Computed values

Formula, System, Theory, Remark, Result
amorphous In-Ga oxide (In:Ga = 1:1), "O atom (bonded to 2 In; 3.64 Å from the defect) at an O vacancy with one H 2.5 Å away (charge -1; as H on metal; the missing O was bonded to 3 In; the metals nearest to the vacant site are In at 1.6 Å, In at 1.9 Å, In at 2.2 Å, Ga at 3.2 Å and In at 3.5 Å)", r²SCAN, "not checked against measurements; a learned potential made the glass; metals trap two of the electrons, and in HSE06 such forms are almost never as stable as charge +1; without the cell's charged background, about 0.2 eV higher per unit of positive charge; with the core hole its sign may differ", initial-state O 1s binding-energy shift (relative to its element's mean in the defect-free film) -1.01 eV; initial-state O 1s binding-energy shift (relative to the same atom without the defect) 0.09 eV
short-circuited Rh(001)/PbZr0.5Ti0.5O3(001)/Rh(001) capacitor with a tetragonal P4mm film, "17 cation planes thick, ending in PbO, ordered alloy, fcc Rh strained to fit the film, single domain, at the interface that the polarization points away from", r2SCAN+rVV10, not checked against measurements; the electrode is strained by up to 6.0%; an interface reacted, areal density of contacts from the film's O to the electrode's Rh 15.7 per nm²; shortest length of contacts from the film's O to the electrode's Rh 1.95 Å; mean length of contacts from the film's O to the electrode's Rh 2.14 Å; areal density of contacts from the film's Pb to the electrode's Rh 12.6 per nm²; shortest length of contacts from the film's Pb to the electrode's Rh 3.01 Å; mean length of contacts from the film's Pb to the electrode's Rh 3.03 Å